compound & space group & functional & result \\
\hline
Ag$_2$SbTe$_3$ & Immm, No. 71 & r²SCAN+rVV10 & volume-normalised absorption cross-section of a small spherical particle in water over 400–700 nm 13 μm²/μm³; volume-normalised absorption cross-section of a small spherical particle in water over 700–1350 nm 4.9 μm²/μm³ \\
Cu$_4$P$_3$Y & P4/mmm, No. 123 & DFT (r2SCAN) & average atomic basin volume of yttrium from Bader analysis 14.6 Å^3; average atomic basin volume of copper from Bader analysis 12.1 Å^3; average atomic basin volume of phosphorus from Bader analysis 17.7 Å^3 \\